Computed values

Compound & System & Functional & Remark & log10 of the net turnover frequency in s⁻¹ at 150 °C, neglecting competing reactions & log10 of the net turnover frequency in s⁻¹ at 250 °C, neglecting competing reactions & log10 of the net turnover frequency in s⁻¹ at 350 °C, neglecting competing reactions \\
\hline
non-crystalline SiO2 with 4.1 surface OH groups per square nanometer & reaction [C2H3O2]* + Hf(MeCp)2Me2 → Me* + [C2H3O2]Hf(MeCp)2Me (Hf(MeCp)2Me2 = dimethylbis(methylcyclopentadienyl)hafnium) at a full inhibitor layer of acetic acid (bound by AcOH + OH* → C2H3O2* + H2O; 3.4 per nm²), less one molecule per cell,, 1.45 nm² cell, gas at 10 Pa & transition-state theory on r²SCAN+rVV10 & not checked against measurements; from a constrained structure, not a true saddle; one patch of a glass that a learned potential made; the slab has a lower form; with estimated vibrations & -10.5 & -9.1 & -8.2 \\